DFT results

| Crystal | Symmetry | Method | Remark | Result |
|---|---|---|---|---|
| K2SeSO8 | P1 | PBE0 | doubtful: it relaxed to a cell whose proportions differ from the given one's by over 8% | B_0 18 GPa |
| ZrSb₂O₆F₂ | P3̄m1 | M06 | - | calculated energy gap 4.93 eV |
| BeCdGeS₂O₂ | C2 | HSE06 | - | m_h* (harmonic average over directions) 0.701 m0; formation energy referenced to the I4̄ phases of BeCdGeO₄ and BeCdGeS₄ 44.47 meV/atom |
| Rb2PdBr4 | I4/mmm | r2SCAN | without LO-TO splitting | top zone-centre optical mode 242 1/cm |